Calculated properties

At the DFT-r2SCAN level, Mn$_3$FeNi$_2$ (P4/mmm) (-1.5% (110) biaxial strain) shows a total magnetic moment per atom of 2.54 Bohr magnetons per atom.
According to r2SCAN+rVV10, TaRhAgCu (F$\bar{4}$3m) has a V/N of 14.9 Å³/atom.
At the DFT-r2SCAN level, BaAu$_2$SnTe$_2$Se$_2$ (C2) shows an electron band mass of 0.39 m₀.
According to BEEF-vdW, SrCaPt$_3$Zn (R3m) (-1.5% axial strain in the [1$\bar{1}$00] direction) has a D(E) averaged from about 0.2 eV below to about 0.2 eV above E$_F$ of 0.330 states/eV per atom, an energy difference ΔE with respect to the unstrained lattice of 1.957 meV per atom and an axial stress under uniaxial loading (tensile positive) of -2.077 GPa.